Simulation summary

1. wurtzite CdSe: DFT-PBEsol energy difference ΔE with respect to the zincblende phase 1.20 meV/atom